## BaCa$_{6}$O(PO$_{4}$)$_{4}$ [No. 166]
HSE06 hybrid DFT results
high-frequency dielectric constant: 2.80
refractive index n: 1.67
birefringence δ: 0.001
reflectivity below the band gap: 0.063
α$_{el}$: 32.6 Å³ per formula unit

## Ga$_{4}$Al$_{2}$O$_{9}$ [No. 165]
r2SCAN meta-GGA results
Ga c-axis RMS displacement at 298 K: 0.060 angstrom
rms displacement of Ga perpendicular to c at 298 K: 0.056 angstrom
Al c-axis RMS displacement at 298 K: 0.059 angstrom
rms displacement of Al perpendicular to c at 298 K: 0.057 angstrom
O c-axis RMS displacement at 298 K: 0.065 angstrom
rms displacement of O perpendicular to c at 298 K: 0.060 angstrom